Calculated properties

Q: What does HSE06 ΔSCF on r²SCAN+rVV10 geometries give for an O atom (in C8H21HfN2O; bonded to H and Hf; accepting an H bond from O) of the adsorbed product of the step O-Hf(NEt2)3* + H2O → O-Hf(NEt2)2(OH)* + HNEt2 (earlier: Hf(NEt2)4 binds at O-H and loses NEt2 as HNEt2) on α-cristobalite SiO2(101) slab with single (Q3) silanols at a coverage of 4.9 nm⁻² (coverage 0.61 per nm²) (remark: its lab check passed, but had no case like this; the product may have lower forms)?
A: The O 1s core-electron binding energy (CEBE) from the adsorbate-free substrate's vacuum level on a scale anchored to one measured line is 537.04 eV and the O 1s CLS relative to the substrate component is -0.91 eV.

Q: What does r²SCAN ΔSCF on r²SCAN+rVV10 geometries give for an O atom (bonded to C, and to 2 Ru of the surface) of intact adsorbed MeCHO on pristine Ru(0001) (coverage 0.99 per nm²) (remark: at best metastable, as a reacted form is lower)?
A: The O 1s core-level binding energy (CLBE, Fermi-level reference, aligned to one measured peak) is 530.92 eV.

Task: estimate the HSE06 ΔSCF on r²SCAN+rVV10 geometries result for a surface O atom (bonded to 3 Zr, and to Hf of the adsorbate; 0.2 Å below the adsorbate-free surface's top heavy atom) beside the adsorbed product of the step HfCl4 → HfCl3* + Cl* on pristine monoclinic ZrO2(-111) (coverage 0.75 per nm²) (remark: its lab check passed, but had no case like this; the product may have lower forms).
Answer: O 1s core-electron binding energy (CEBE) from the adsorbate-free substrate's vacuum level on a scale anchored to one measured line 535.80 eV and O 1s CLS relative to the substrate component 0.62 eV

Q: What does r²SCAN ΔSCF on r²SCAN+rVV10 geometries give for an O atom (bonded to C; one of 2 alike) of gaseous carbon dioxide (CO2) (isolated molecule)?
A: The O 1s core-electron binding energy (CEBE) relative to vacuum after calibration to a single measured line is 541.44 eV, the ΔBE(O 1s) vs. gas-phase H2O (reference O bonded to 2 H) is 1.54 eV, the O 1s binding-energy shift excluding final-state relaxation, relative to O coordinated to 2 H in gaseous H2O is 2.16 eV and the final-state relaxation contribution to the O 1s chemical shift from oxygen bonded to 2 hydrogen atoms in the free H2O molecule is -0.62 eV.

Task: estimate the r²SCAN ΔSCF on r²SCAN+rVV10 geometries result for a surface O atom (bonded to 5 Al; 2.1 Å below the adsorbate-free surface's top heavy atom) beside the adsorbed product of the step Hf(NEtMe)4 → Hf(NEtMe)3* + NEtMe* on pristine α-Al2O3(0001) (coverage 0.73 per nm²) (remark: its lab check passed, but had no case like this; the product may have lower forms).
Answer: O 1s core-electron binding energy (CEBE) from the adsorbate-free substrate's vacuum level on a scale anchored to one measured line 535.82 eV, O 1s CLS relative to the substrate component 0.49 eV, initial-state contribution to the O 1s core-level shift relative to the substrate peak 0.61 eV and O 1s core-level shift from the substrate line (final-state part only) -0.12 eV

Q: What does HSE06 ΔSCF on r²SCAN+rVV10 geometries give for a surface O atom (bonded to 3 Zn, and to Zn of the adsorbate; level with the adsorbate-free surface's top heavy atom) beside the adsorbed product of the step O-ZnEt* + O3 → O-Zn(CH2CH2-OOOH)* (earlier: ZnEt2 binds at O-H and loses Et as C2H6) on hydroxylated wurtzite ZnO(0001) with a bridging OH density of 5.6 × 10¹⁴ cm⁻² (coverage 0.92 per nm²) (remark: its lab check passed, but had no case like this; the slab has an unscreened polarization field; the slab's own field lowers the top's lines by roughly 0.2 eV against the substrate's; the product may have lower forms)?
A: The O 1s core-electron binding energy (CEBE) from the adsorbate-free substrate's vacuum level on a scale anchored to one measured line is 532.50 eV and the O 1s CLS relative to the substrate component is -0.61 eV.

Task: estimate the PBEsol ΔSCF on r²SCAN+rVV10 geometries result for a surface O atom (bonded to Hf, and to Si of the adsorbate; accepting an H bond from O; level with the adsorbate-free surface's top heavy atom) beside the adsorbed product of the step O-H* + SiCl4 → O-SiCl3* + HCl on hydroxylated m-HfO2(-111) with terminal and bridging OH coverages of 2.3 and 2.3 nm⁻² (coverage 0.76 per nm²) (remark: its lab check passed, but had no case like this; the product may have lower forms).
Answer: O 1s core-electron binding energy (CEBE) from the adsorbate-free substrate's vacuum level on a scale anchored to one measured line 535.45 eV and O 1s CLS relative to the substrate component 0.10 eV

Q: What does PBEsol ΔSCF on r²SCAN+rVV10 geometries give for a surface O atom (bonded to Si, and to Mo of the adsorbate; level with the adsorbate-free surface's top heavy atom; one of 2 alike) beside the adsorbed product of the step O-H* + O-MoO2Cl* → (O)2MoO2* + HCl (earlier: MoO2Cl2 binds at O-H and loses Cl as HCl) on OH- and H-passivated Si(100)-2×1 (one of each per dimer, OH lining one side of the row and H the other) (coverage 0.85 per nm²) (remark: its lab check passed, but had no case like this; the product may have lower forms; less sure, as electrons probably drifted into a level that the hole pulls down)?
A: The O 1s core-electron binding energy (CEBE) from the adsorbate-free substrate's vacuum level on a scale anchored to one measured line is 535.79 eV.

Q: What does PBEsol ΔSCF on r²SCAN+rVV10 geometries give for an O atom (in O3Ru; bonded to Ru) of reacted RuO4 (split into O3Ru (on Ir) and O (on Ir)) on bare Ir(111) (coverage 0.98 per nm²) (remark: its lab check passed, but had no case like this; other products may be lower)?
A: The O 1s core-level binding energy (CLBE, Fermi-level reference, aligned to one measured peak) is 529.57 eV.

Q: What does PBEsol ΔSCF on r²SCAN+rVV10 geometries give for an O atom (in OH; bonded to H, and to Si of the surface) of reacted acetic acid (split into C2H3O (on Co and Si) and OH (on Si)) on bare CoSi2(111), ending in a Si-Co-Si trilayer (coverage 0.91 per nm²) (remark: its lab check passed, but had no case like this; other products may be lower)?
A: The O 1s core-level binding energy (CLBE, Fermi-level reference, aligned to one measured peak) is 531.29 eV.

Task: estimate the PBEsol ΔSCF on r²SCAN+rVV10 geometries result for an O atom (bonded to H and C) of intact adsorbed HCOOH on pristine Cu(111) (coverage 1.14 per nm²).
Answer: O 1s core-level binding energy (CLBE, Fermi-level reference, aligned to one measured peak) 533.51 eV

Task: estimate the r²SCAN ΔSCF on r²SCAN+rVV10 geometries result for a surface O atom (bonded to 3 Ti; 0.9 Å below the surface's top heavy atom; one of 9 alike) of pristine anatase TiO2(001) (remark: the real surface's full reconstruction is left out).
Answer: O 1s core-electron binding energy (CEBE) relative to vacuum after calibration to a single measured line 535.08 eV, O 1s CLS relative to the substrate component -0.04 eV, initial-state contribution to the O 1s core-level shift relative to the substrate peak -0.21 eV and O 1s core-level shift from the substrate line (final-state part only) 0.17 eV

Q: What does HSE06 ΔSCF on r²SCAN+rVV10 geometries give for an O atom (bonded to 2 C) of gaseous tetrahydrofuran (THF) (isolated molecule)?
A: The O 1s core-electron binding energy (CEBE) relative to vacuum after calibration to a single measured line is 537.97 eV and the ΔBE(O 1s) vs. gas-phase H2O (reference O bonded to 2 H) is -1.93 eV.

Q: What does r²SCAN ΔSCF on r²SCAN+rVV10 geometries give for a surface O atom (bonded to 4 In; 2.2 Å below the surface's top heavy atom; one of 3 alike) of surface-hydroxylated bixbyite-structured In2O3(111) bearing 3.4 bridge-bonded OH per nm²?
A: The O 1s core-electron binding energy (CEBE) relative to vacuum after calibration to a single measured line is 533.57 eV, the O 1s CLS relative to the substrate component is -0.30 eV, the initial-state contribution to the O 1s core-level shift relative to the substrate peak is -0.44 eV and the O 1s core-level shift from the substrate line (final-state part only) is 0.14 eV.

Task: estimate the RPBE ΔSCF on r²SCAN+rVV10 geometries result for an O atom (bonded to H and C, and to Rh of the surface) of intact adsorbed EtOH on pristine Rh(111) (coverage 1.01 per nm²).
Answer: O 1s core-level binding energy (CLBE, Fermi-level reference, aligned to one measured peak) 532.74 eV

Q: What does HSE06 ΔSCF on r²SCAN+rVV10 geometries give for a surface O atom (bonded to H and Ga, and to Ta of the adsorbate; donating an H bond to O; 0.5 Å below the adsorbate-free surface's top heavy atom) beside intact adsorbed Ta(NMe2)5 on amorphous InGaZnO4 with 6.9 OH per nm² (coverage 0.86 per nm²) (remark: its lab check passed, but had no case like this; one small patch, and a learned potential made the glass; the surface is metastable, as it has a lower form; at best metastable, as a reacted form is lower)?
A: The O 1s core-electron binding energy (CEBE) from the adsorbate-free substrate's vacuum level on a scale anchored to one measured line is 536.25 eV and the O 1s CLS relative to the substrate component is 1.71 eV.